Calculated properties

[DFT-PBEsol] NaK2I3 (P-3m1, No. 164): total (electronic + ionic) dielectric constant = 6
[r2SCAN+D3(BJ)] Li2Ag2TiS4 (I-42m): total (electronic + ionic) dielectric constant = 8
[DFT (r2SCAN)] Al3BP3As (Pmm2, No. 25), -0.75% (001) biaxial strain (remark: doubtful): total (electronic + ionic) dielectric constant = 10
[DFT-PBEsol] BTaO4 (F-43m, No. 216): total (electronic + ionic) dielectric constant = 5
[DFT (r2SCAN)] NaYS2 (sodium yttrium sulfide) (R-3m, No. 166): total (electronic + ionic) dielectric constant = 12
[DFT-PBEsol] ilmenite CdSnO3 (R-3), +2.4% biaxial strain in the (10-10) plane, other dimensions held (remark: doubtful): total (electronic + ionic) dielectric constant = 15
[DFT (r2SCAN)] rhombohedral LaAlO3 (R-3c): total (electronic + ionic) dielectric constant = 27 [lab value: static permittivity = 24 (pseudocubic)]
[DFT-PBEsol] SiCN2 (Pmn21, No. 31), +2% (001) biaxial strain: total (electronic + ionic) dielectric constant = 9
[DFT (r2SCAN)] K2Li2TiTe4 (C222, No. 21): total (electronic + ionic) dielectric constant = 11
[DFT (r2SCAN)] Rb2MgGeTe4 (I-42m, No. 121), +0.8% (100) biaxial strain (remark: doubtful): total (electronic + ionic) dielectric constant = 9
[DFT-PBEsol] NaLa2TaO6 (P21/c): total (electronic + ionic) dielectric constant = 28
[DFT-PBEsol] NaInS2 (P3m1, No. 156): total (electronic + ionic) dielectric constant = 12